Within r²SCAN+rVV10, Al7Cr3Te14 (P-3, No. 147) (species: Te, start: crystal) is found to have a relative mass loss Δm/m_0 for full Te removal of 83.8 %.